Computed values

At the r2SCAN level, Sc4NiPd2Ag (R-3m) shows a number of 3d electrons per scandium atom in filled states of 1.8, a centroid of the occupied Sc 3d PDOS (EF = 0) of -2.17 eV, a number of 3d electrons per nickel atom in filled states of 8.9, a centroid of the occupied Ni 3d PDOS (EF = 0) of -1.98 eV, a number of 4d electrons per palladium atom in filled states of 9.3 and a centroid of the occupied Pd 4d PDOS (EF = 0) of -3.72 eV.